Formula  Symmetry  System  Method  Remark  Defect–dislocation binding energy for q = 0, positive for attraction [eV]
cubic Si  No. 227  interstitial oxygen atom at a 90° Shockley partial dislocation, Burgers vector 1/6⟨112⟩, line along ⟨110⟩, glide plane (111), core structure: glide set, with the double-period reconstruction, one defect per 15.4 Å of line  dielectric-dependent r2SCAN hybrid on r2SCAN geometries  the same calculation in r2SCAN missed its lab check; may be wrong, to judge by measurements  1.09